Calculated properties

formula  space group  system  theory  E_f [eV]
orthorhombic ordered Ga0.125Al0.875  Cmmm  neutral vacancy on the gallium sublattice, in the gallium-rich limit, using a cell of 32 atoms  PBEsol  0.61
trigonal I6Pb2Sn  P-3m1  neutral interstitial copper, pure-element reservoirs, 36-atom supercell  PET-OMat-S+D3(BJ) (machine-learned potential)  1.38
hexagonal SSeW  P-6m2  neutral sulfur self-interstitial, pure-element reservoirs, 36-atom supercell  PBE+D3(BJ)  1.59
trigonal MoS3SeTa  P3m1  neutral vacancy on the molybdenum sublattice, pure-element reservoirs, 24-atom supercell  r²SCAN+D3(BJ)  6.97